r2SCAN+rVV10 gives Ba<sub>3</sub>Ra<sub>3</sub>Sb<sub>2</sub>N<sub>2</sub> (P-6m2) a hot-electron energy loss rate due to polar optical phonons of 2.323 eV/ps, a polar optical phonon (POP) emission time τ<sub>em</sub> for hot electrons of 9.9 fs, a hot-electron mass of 0.505 m_e, a hot-hole cooling rate due to polar phonons of 2.170 eV/ps, a hot-hole mean free time for polar phonon emission of 10.4 fs and a m* of hot holes of 0.518 m_e.